## AlB2-type yttrium diboride, palladium substituting for yttrium (Pd_Y), sublattice concentration 1/18
DFT-LDA results
density of states within about 0.4 eV of the Fermi level: 0.335 states/eV per atom

## Ni5Mo (No. 65), palladium substituting for nickel (Pd_Ni) (site 3 of 3), sublattice concentration 1/30
HSE03 results
density of states within about 0.4 eV of the Fermi level: 0.664 states/eV per atom

## ZnRuSr2O6 (No. 12), aluminum substituting for zinc (Al_Zn), sublattice concentration 1/4
GAM results
density of states within about 0.4 eV of the Fermi level: 0.311 states/eV per atom
spin polarisation near the Fermi level: 86.48 %
net spin moment of the cell: 9.003 μB
largest spin moment on one atom: 1.565 μB

## Ga4Co2Hf3 (No. 143), neutral cobalt vacancy (V_Co) (next to 3 Ga and 6 Hf), 27 atoms/cell
DFT (PBEsol) results
density of states within about 0.4 eV of the Fermi level: 0.508 states/eV per atom

## NiIrY2B2N2 (No. 115), neutral yttrium interstitial (Y_i), 32 atoms/cell
TASK results
density of states within about 0.4 eV of the Fermi level: 0.270 states/eV per atom

## W5V3 (No. 229)
AM05 results
density of states within about 0.4 eV of the Fermi level: 0.657 states/eV per atom

## LaCa4Sr2 (No. 156), neutral strontium antisite on the lanthanum site (Sr_La), 28 atoms/cell
hybrid DFT (HSE06) results
density of states within about 0.4 eV of the Fermi level: 1.074 states/eV per atom

## InTe (Fm-3m), Lu substituting for In, 1 in 16
hybrid DFT (HSE06) results
density of states within about 0.4 eV of the Fermi level: 0.389 states/eV per atom

## rock-salt InP (Fm-3m), Fe substituting for In, 12.5% Fe
DFT-LDA results
density of states within about 0.4 eV of the Fermi level: 0.651 states/eV per atom
spin polarisation near the Fermi level: -22.08 %
net spin moment of the cell: 2.72 μB
largest spin moment on one atom: 2.450 μB

## Co2CaBaO5 (No. 123)
N12 results
density of states within about 0.4 eV of the Fermi level: 0.789 states/eV per atom
spin polarisation near the Fermi level: -63.33 %
largest spin moment on one atom: 0.969 μB

## Cu4AgF8 (No. 12), neutral silver antisite on the copper site (Ag_Cu) (site 1 of 2), 26 atoms/cell
DFT-LDA results
remark: doubtful: the average over energy may be far from the value at the Fermi level itself, and can even change the other way
density of states within about 0.4 eV of the Fermi level: 0.786 states/eV per atom
spin polarisation near the Fermi level: -34.54 %

## NiPt2Co4Fe3 (No. 99), neutral nickel vacancy (V_Ni), 40 atoms/cell
DFT (PBEsol) results
density of states within about 0.4 eV of the Fermi level: 0.936 states/eV per atom
spin polarisation near the Fermi level: -53.92 %
net spin moment of the cell: 66.59 μB
largest spin moment on one atom: 2.841 μB

## GaZnMgAuCa (No. 5)
DFT (r2SCAN) results
density of states within about 0.4 eV of the Fermi level: 0.432 states/eV per atom
shear modulus (Hill average): 21.71 GPa
Young's modulus (Hill average): 58.11 GPa
energy of mixing from CaAuZn2Ga and CaAuMg2Ga in the I4mm structure: -9.870 meV/atom
Poisson's ratio (Hill average): 0.338
longitudinal speed of sound in a polycrystal: 3.722 km/s

## Mn2CoIn (F-43m), neutral In-on-Mn antisite (next to 4 Co and 4 Mn), 32-atom cell
N12 results
remark: doubtful
density of states within about 0.4 eV of the Fermi level: 0.845 states/eV per atom
spin polarisation near the Fermi level: 36.35 %
net spin moment of the cell: 12.1 μB
largest spin moment on one atom: 2.854 μB

## V12Ge3As (No. 202)
DFT-LDA results
density of states within about 0.4 eV of the Fermi level: 1.241 states/eV per atom

## Zn7Ag2Ca3 (No. 12), neutral calcium vacancy (V_Ca) (20-fold site), 36 atoms/cell
DFT (r2SCAN) results
density of states within about 0.4 eV of the Fermi level: 0.425 states/eV per atom